Compound & Space group & Functional & Mean atoms-in-molecules (AIM) basin volume for Li [Å³] & Mean atoms-in-molecules (AIM) basin volume for Zn [Å³] & Mean atoms-in-molecules (AIM) basin volume for Ge [Å³] \\
\hline
Li8Zn2Ge3 & R-3c & DFT (r2SCAN) & 3.8 & 22.6 & 40.3 \\